compound; space group; system; functional; work function [eV]; expt.
face-centered cubic titanium (110); -; 5.7 Å slab; r2SCAN; 3.29; Ti (phase not stated): work function 4.16 eV (thermal work function, thermionic)
CeTe₃ (cerium tritelluride); #63; atomically thin sheet, 2 monolayers; PBE+D3(BJ); 4.58; -